Computed values

With r2SCAN meta-GGA, we obtain for CuIrBa$_6$ (R$\bar{3}$, #148) a magnetic moment on the iridium atom of 0.03 μB and a magnetic moment on the copper atom of -0.04 μB.
Calculations on Pd$_5$NiAs (P4/mmm, #123) with r2SCAN meta-GGA yield a mean atomic volume of 15.2 Å³ per atom.
Calculations on Al$_2$ZnSe$_4$ (Pm, #6) with r²SCAN+rVV10 yield a mean atoms-in-molecules (AIM) basin volume for Zn of 14.4 Å³, a mean atoms-in-molecules (AIM) basin volume for Al of 6.4 Å³ and a mean atoms-in-molecules (AIM) basin volume for Se of 35.0 Å³.
With r2SCAN meta-GGA, we obtain for Ni$_7$GeSb$_2$ (I4/mmm, #139) a 450 nm reflectance of 47 %, a 550 nm reflectance of 60 %, a 633 nm reflectance of 66 % and a 650 nm reflectance of 67 %.
Calculations on Ra$_2$GeTe$_2$Se$_2$ (P2$_1$/m, #11) with r²SCAN+rVV10 yield a mean atomic volume of 35.7 Å³ per atom.
With r²SCAN+rVV10, we obtain for PuCs$_2$Br$_6$ (Fm$\bar{3}$m, #225) a mean atomic volume of 36.4 Å³ per atom.
Calculations on Al$_8$Rh (I4/mmm, #139) with r2SCAN meta-GGA yield a main component V$_{zz}$ of the EFG tensor at Rh of 1.65 ×10²¹ V/m² and a Rh quadrupolar asymmetry parameter η$_Q$ of 0.00.
With r²SCAN+rVV10, we obtain for C$_{12}$H$_{19}$O$_4$P (P2$_1$, #4) a mean atomic volume of 8.9 Å³ per atom.
With r2SCAN meta-GGA, we obtain for NaClO$_2$F$_2$ (Cmcm, #63) a mean atomic volume of 15.1 Å³ per atom.
Calculations on Sc2Cu3Zn (P63/mmc) with r2SCAN meta-GGA yield a mean atomic volume of 15.1 Å³ per atom.
Calculations on Au$_6$Ca$_5$Sr (Cmmm, #65) with r2SCAN meta-GGA yield a C$_{44}$ of 21.2 GPa, a C$_{55}$ of 22.8 GPa and a C$_{66}$ of 19.3 GPa.
With r²SCAN shifted to the HSE06 gap, we obtain for V$_2$CaO$_6$ (C2/m, #12) a zero-frequency electronic refractive index of 1.99, a high-frequency relative permittivity of 3.96, a RI at 589 nm of 2.05, a long-wavelength birefringence of 0.123, a Δn(589 nm) of 0.120 and an Abbe number V$_d$ of 23.
With r²SCAN+rVV10, we obtain for Bi$_3$SnIn$_2$ (P2$_1$/m, #11) an absorptive part of the interband relative permittivity at 3 eV of 7.2 and an absorptive part of the interband relative permittivity at 5 eV of 2.7.
Calculations on CuNbSe2 (P21/m) with r2SCAN meta-GGA yield a first-neighbor distance r(Cu–Se) of 2.41 Å and a first-neighbor distance r(Nb–Se) of 2.59 Å.
Calculations on Sc3Mg2Ru (P4/mmm) with r2SCAN meta-GGA yield an absorptive part of the interband relative permittivity at 3 eV of 10 and an absorptive part of the interband relative permittivity at 5 eV of 7.5.
With r2SCAN meta-GGA, we obtain for TiGa$_2$BaO$_6$ (C2/c, #15) a first-neighbor distance r(Ti–O) of 1.79 Å, a first-neighbor distance r(Ga–O) of 1.85 Å and a first-neighbor distance r(Ba–O) of 2.60 Å.